compound & symmetry & theory & result \\
\hline
Fe-Pd-Pt compound FePd$_{4}$Pt$_{3}$ & Pmmn & DFT-r2SCAN & site-projected magnetic moment of Fe 3.53 μ_B \\
Sc12Co6Pd & Im-3 & DFT-r2SCAN & site-projected magnetic moment of Sc 0.15 μ_B; site-projected magnetic moment of Co -0.73 μ_B \\
FePdCu & C2/m & DFT-r2SCAN & site-projected magnetic moment of Fe 3.21 μ_B; site-projected magnetic moment of Pd 0.24 μ_B; site-projected magnetic moment of Cu 0.07 μ_B \\
cesium magnesium vanadium fluoride (Cs$_{2}$Mg$_{3}$VF$_{12}$) & C2/m & r²SCAN+U & site-projected magnetic moment of V 0.79 μ_B \\
La-Co-Ag compound La$_{5}$CoAg$_{2}$ & Pbam & DFT-r2SCAN & site-projected magnetic moment of Co 0.04 μ_B \\
Fe2Rh4GaAl & P4/mmm & DFT-r2SCAN & site-projected magnetic moment of Rh 0.57 μ_B \\
europium iron oxide (Eu$_{3}$FeO$_{6}$) & Cmc2$_{1}$ & r²SCAN+U & site-projected magnetic moment of Fe -3.72 μ_B \\
V-Re-Ru compound V$_{2}$ReRu & P4/mmm & DFT-r2SCAN & site-projected magnetic moment of V 0.43 μ_B; site-projected magnetic moment of Re -0.19 μ_B; site-projected magnetic moment of Ru -0.08 μ_B \\
Tl2HgNpBr8 & P2/m & r²SCAN+rVV10 & site-projected magnetic moment of Np 2.97 μ_B \\
TlGdP4O12 & C2/c & DFT-r2SCAN & site-projected magnetic moment of Gd 6.89 μ_B \\
CsCd2F6 & P-31m & DFT-r2SCAN & site-projected magnetic moment of Cd 0.11 μ_B; site-projected magnetic moment of F 0.14 μ_B \\
Fe-Pt-Cu compound FePt$_{4}$Cu$_{3}$ & P4/mmm & DFT-r2SCAN & site-projected magnetic moment of Fe 3.49 μ_B; site-projected magnetic moment of Pt 0.19 μ_B \\
thallium copper vanadium chloride (TlCuVCl$_{5}$) & C2/c & r²SCAN+U+rVV10 & site-projected magnetic moment of Cu -0.12 μ_B; site-projected magnetic moment of V 1.88 μ_B \\
sodium nickel vanadium fluoride (Na$_{2}$NiVF$_{7}$) & Imma & r²SCAN+U & site-projected magnetic moment of Ni 1.74 μ_B; site-projected magnetic moment of V -1.53 μ_B \\
Y-Ni-Ir-Ga compound Y$_{2}$NiIr$_{4}$Ga$_{3}$ & P-4m2 & DFT-r2SCAN & site-projected magnetic moment of Ni 0.57 μ_B \\
Fe-Ni-Pd compound Fe$_{3}$Ni$_{2}$Pd$_{2}$ & Cmmm & DFT-r2SCAN & site-projected magnetic moment of Ni 0.83 μ_B; site-projected magnetic moment of Pd 0.35 μ_B \\
MnNiPdGa & F-43m & DFT-r2SCAN & site-projected magnetic moment of Mn 3.90 μ_B; site-projected magnetic moment of Ni 0.47 μ_B; site-projected magnetic moment of Pd 0.19 μ_B; site-projected magnetic moment of Ga -0.03 μ_B \\
Rh-Pt-Cu compound RhPt$_{6}$Cu & P4/mmm & DFT-r2SCAN & site-projected magnetic moment of Rh 1.05 μ_B \\
PuO$_{2}$Cl$_{2}$ & Pnma & r²SCAN+U & site-projected magnetic moment of Pu 1.62 μ_B \\
scandium hafnium zirconium germanide (ScHfZr$_{4}$Ge$_{4}$) & P4/m & DFT-r2SCAN & site-projected magnetic moment of Sc 0.18 μ_B; site-projected magnetic moment of Zr 0.07 μ_B \\
Gd-Hg compound GdHg & Pm-3m & DFT-r2SCAN & site-projected magnetic moment of Gd 7.36 μ_B; site-projected magnetic moment of Hg 0.05 μ_B \\
actinium cobalt rhodium oxide (Ac$_{2}$CoRhO$_{6}$) & P2$_{1}$/c & r²SCAN+U & site-projected magnetic moment of Co 2.60 μ_B; site-projected magnetic moment of Rh 0.57 μ_B \\
BaMn(SeO4)2 & R-3 & r²SCAN+U & site-projected magnetic moment of Mn 4.30 μ_B \\
Ti2MoCo & Fm-3m & DFT-r2SCAN & site-projected magnetic moment of Ti -0.10 μ_B; site-projected magnetic moment of Mo 0.09 μ_B; site-projected magnetic moment of Co 0.38 μ_B \\
FeRhPtCu & F-43m & DFT-r2SCAN & site-projected magnetic moment of Fe 3.40 μ_B; site-projected magnetic moment of Rh 0.80 μ_B; site-projected magnetic moment of Pt 0.41 μ_B \\
potassium indium plutonium chloride (K$_{2}$InPuCl$_{6}$) & P2$_{1}$/c & r²SCAN+U & site-projected magnetic moment of Pu 4.72 μ_B \\
sodium manganese uranium selenide (Na$_{2}$MnUSe$_{4}$) & P2/m & DFT-r2SCAN & site-projected magnetic moment of Mn 4.47 μ_B; site-projected magnetic moment of U 2.06 μ_B \\
Ni-Cu-Au compound NiCuAu$_{4}$ & C2/m & DFT-r2SCAN & site-projected magnetic moment of Ni 0.66 μ_B \\
Mn-Ni-Ga compound MnNi$_{9}$Ga$_{2}$ & P4/mmm & DFT-r2SCAN & site-projected magnetic moment of Mn 3.52 μ_B; site-projected magnetic moment of Ga -0.04 μ_B \\
thallium manganese vanadium sulfide (Tl$_{3}$Mn$_{3}$VS$_{8}$) & R-3m & DFT-r2SCAN & site-projected magnetic moment of Mn 3.68 μ_B; site-projected magnetic moment of V 1.69 μ_B \\
Na2CeCuF8 & P-1 & r²SCAN+U & site-projected magnetic moment of Cu 0.78 μ_B \\
cesium cerium bismuth selenide (Cs$_{3}$Ce$_{2}$BiSe$_{6}$) & C2/m & r²SCAN+rVV10 & site-projected magnetic moment of Ce 1.02 μ_B \\